DFT results

When O at the Σ11 (113)[1-10] symmetric tilt grain boundary in fcc Al (1.08 solute atoms/nm²) is calculated with RPBE (remark: the same calculation in r2SCAN missed its lab check), the solute segregation energy from its most stable site in bulk Al to the most favourable segregation site (negative for exothermic segregation) is -0.09 eV.